Computed values

TASK run on TaIrGe [P4/nmm, No. 129] finished: density of states within about 0.4 eV of the Fermi level = 0.247 states/eV per atom
r2SCAN+rVV10 run on C12H4I4Se2S4 [P-1], at 2 GPa finished: volume = 16.0 Å³ per atom
r2SCAN run on Hf2MnIn [P4/mmm, No. 123] finished: lattice constant a = 3.211 Å, lattice constant c = 7.154 Å, density = 11.86 g/cm³, mean distance to the nearest neighbour = 2.811 Å
LDA run on CuPtO3 [R-3, No. 148] (remark: doubtful: it includes the strain energy of another functional's geometry) finished: formation energy = -0.80 eV per atom
r2SCAN run on Ga2SiSe [I-42d, No. 122] finished: electron effective mass = 0.19 electron masses
vdW-DF3-opt1 run on TiNbSb [Pnma] (remark: doubtful: it includes the strain energy of another functional's geometry) finished: energy relative to the I4mm structure = -17.44 meV/atom
DD-RSH-CAM run on CsKCa2P2 [P4mm, No. 99] finished: calculated smallest direct gap = 2.904 eV, median energy of the optical transitions = 5.371 eV
r2SCAN+D3(BJ) run on C6H16ClIN2Zn [C2/c], at 2 GPa finished: lattice constant a = 21.79 Å, lattice constant b = 6.907 Å, lattice constant c = 14.29 Å, density = 2.271 g/cm³, mean distance to the nearest neighbour = 1.247 Å, shortest distance from Zn to its first shell of neighbours = 2.063 Å
PBEsol run on Ba2GeTe3 [P-3m1, No. 164] (remark: without LO-TO splitting) finished: highest zone-center phonon = 136 cm⁻¹
r2SCAN+D3(BJ) run on InSbSSe2 [P3m1, No. 156], +0.5% axial strain in the [11-20] direction finished: onset of strong absorption (10 per μm) = 1.762 eV, reflectance at 589 nm = 48.10 %, refractive index at 589 nm = 4.632, extinction coefficient at 589 nm = 1.994, refractive index at 193 nm = 1.058, extinction coefficient at 193 nm = 1.637
PBEsol0 run on FrCs3H4O4 [P1, No. 1], P1-ordered, unlike-pair fraction 50% finished: calculated band gap = 5.53 eV
PBEsol run on Pd3CuO [Pm-3m, No. 221] finished: bulk modulus = 168 GPa